formula; symmetry; system; functional; remark; result
rhombohedral BaTiO3; R3m; interstitial Pd; HSE06; "a lower state may be missing; a further charge may be stable; this method missed its lab check"; lowest stable defect charge state 0.00 e
monoclinic HfO2; No. 14; pair made of F at the O position and Lu at the Hf position, most favourable atomic arrangement for each defect charge; r2SCAN; not checked against measurements; "algebraically smallest eigenvalue of Pij, the elastic dipole tensor, in the 0 charge state (positive if the crystal expands) 3.4 eV; median of the three elastic dipole tensor eigenvalues for the defect with charge 0 (positive when the crystal tends to expand) 5.8 eV; maximum eigenvalue of the elastic dipole tensor Pij for q = 0 (positive = expansive) 9.1 eV"
a-GaZnO (Ga:Zn = 1:1); -; "Ga atom (bonded to 4 O; 2.42 Å from the defect) at an O vacancy (charge +2; the missing O was bonded to 2 Ga and 1 Zn; nearest metals Zn at 1.8 Å, Ga at 2.0 Å, Ga at 2.4 Å, Ga at 3.0 Å and Zn at 3.2 Å)"; r2SCAN; "not checked against measurements; a learned potential made the glass; without the cell's charged background, about 0.2 eV higher per unit of positive charge; with the core hole its sign may differ"; "Ga 1s binding energy shift without final-state effects, relative to the Ga average in the defect-free film 0.44 eV; initial-state chemical shift of the Ga 1s XPS binding energy from the same atom's defect-free value 0.52 eV"
HfO4Zr; No. 7; pair made of La at the Hf position and La at the Zr position, polar orthorhombic phase, Hf and Zr in alternate (001) planes, charge -1, spin 1/2, about C1 symmetry, nucleus: Hf with 7 O at 1.99 to 2.23 Å, 2.21 Å from the atom with the most spin; PBEsol on HSE06 geometries; "this charge is never the stable one; the defect's images may have set the spin's place"; Voronoi spin population of the atom -0.010 electrons
S_O near the amorphous SiO2/MoS2 monolayer heterointerface; -; site in the amorphous SiO2 film, 2.5 Å off interface 2, CN = 2 (Si); HISS; "one site in one model; shallow levels aren't counted"; charge state of lowest formation energy for EF from Ev to Ec of monolayer MoS2 0.00 e
HCOOH(ads) → HCOO(ads) + H(ads) on MeCp-covered Ir(111) (1.9 MeCp/nm²); -; 1.61 nm² surface supercell; harmonic transition-state theory on optB88-vdW//rev-vdW-DF2; the same calculation in rev-vdW-DF2 missed its lab check on clean surfaces' barriers; "log10 of the forward rate constant in s⁻¹ at 200 °C 12.3; log10 of the forward rate constant in s⁻¹ at 300 °C 12.3; log10 of the forward rate constant in s⁻¹ at 400 °C 12.4; log10 of the reverse rate constant in s⁻¹ at 300 °C, per site at unit coverages 7.1"
sapphire (Al2O3); -; Pt interstitial defect, q = +1, S = 1/2, approximately C1 symmetry; DD-PBE0 on HSE06 geometries; -; "net unpaired spin on all aluminum atoms combined -0.02 electrons; net unpaired spin on all oxygen atoms combined 0.34 electrons; net unpaired spin on all platinum atoms combined 0.68 electrons"
the gas-phase dissociative ionization e⁻ + ScCl3(py) → ScCl3 + pyridine⁺ + 2 e⁻; -; py: pyridine; PBE0-D3(BJ)//ωB97X-D3(BJ); not checked against measurements; reaction threshold energy from thermochemistry at 0 K 10.66 eV